Calculated properties

Compound & Space group & Case & Theory & Theoretical electronic band gap [eV] \\
\hline
LaAgZn2 & F-43m, No. 216 & same cell size and shape as ScAgZn2 & HISS & 0.00 \\